Computed values

Calculations on trigonal Sn2PtS6 (tin platinum sulfide) [P-3m1, trigonal] with DD-RSH-CAM yield a calculated band gap of 1.66 eV.
Calculations on RuPdGe2Si2 [R-3m] with GGA-PBEsol yield a volume of 16.3 Å³ per atom.
Calculations on rhombohedral Zr-Ir-Ni compound Zr2IrNi3 [R-3m, rhombohedral] with PET-OMat-S (machine-learned potential) yield a bulk modulus of 186 GPa.
Calculations on orthorhombic Mo-Co-Pt-Ni compound Mo4CoPt2Ni [Amm2, orthorhombic] with GGA-PBEsol yield a calculated band gap of 0.00 eV.